First-principles data

Calculations on the Σ5 (310)[001] symmetric tilt coincidence-site-lattice boundary in CsCl-type RuAl with Ta occupying the Al site (substitutional at the most open Al site, one solute per 0.84 nm²) with r²SCAN (remark: not checked against measurements) yield a bulk-to-segregation-site energy difference for the solute, substitutional in bulk RuAl as reference (negative = exothermic segregation) of 0.74 eV.